HISS predicts that B2Co5Ni in C2 (remark: doubtful: it includes the strain energy of another functional's geometry) has an energy of mixing from Ni3B and Co3B in the I-42m structure of -38.88 meV/atom.